- amorphous In-Ga-Zn oxide (In:Ga:Zn = 2:3:1), nearest metal to an H on metal at an O vacancy holding one H (charge -1; with two electrons trapped on metals): r2SCAN ΔSCF (remark: not checked against measurements; a learned potential made the glass; some sites may ionize in a larger cell; some sites include a lasting rearrangement of the glass; most sites are probably less stable than at charge +1) 1-standard-deviation spread of the Zn 2p XPS chemical shift over the 4 sites at which that atom is zinc 0.39 eV